{"formula": "Ag2Ta3S6", "sg": "P63/mmc", "xc": "DFT (r2SCAN)", "mean atomic volume [Å³/atom]": 19}